{"formula": "monoclinic ZrO2", "case": "Y–Sc defect pair (Y_{Zr}–Sc_{Zr}), q = -1, S = 1/2, approximately C1 symmetry", "xc": "DD-PBE0 on HSE06 geometries", "remark": "this charge is never the stable one", "sum of O atomic spin populations [electrons]": 1.03, "sum of Sc atomic spin populations [electrons]": -0.01, "sum of Y atomic spin populations [electrons]": -0.01, "sum of Zr atomic spin populations [electrons]": -0.02}